formula; case; theory; remark; nuclear quadrupole coupling constant C_Q of ¹⁷O [MHz]
low-density amorphous InGaZnO4 (5.53 g/cm³); "O atom (bonded to 2 In and 1 Ga; 3.99 Å from the defect) at an O vacancy holding two H (charge 0; as two H on metals; the missing O was bonded to 1 Ga and 2 Zn; nearest metals Zn at 1.7 Å, Ga at 2.2 Å, Zn at 2.6 Å, Zn at 3.3 Å and Ga at 3.7 Å)"; LAK on r²SCAN geometries; "such values missed their lab check; a learned potential made the glass; includes a lasting rearrangement of the glass"; 5.48